Simulation summary

| Compound | Method | Remark | E_th (thermochemical, 0 K) [eV] |
|---|---|---|---|
| the gas-phase ion-pair formation e⁻ + Zr(tBu)Cl3 → Zr(tBu)Cl2⁺ + Cl⁻ + e⁻ | ωB97M-V//ωB97X-D3(BJ) | not checked against measurements | 8.02 |
| the gas-phase ion-pair formation e⁻ + SrI → Sr⁺ + I⁻ + e⁻ | B2GP-PLYP-D3(BJ)//ωB97X-D3(BJ) | not checked against measurements; the neutral has a lower form | 5.80 |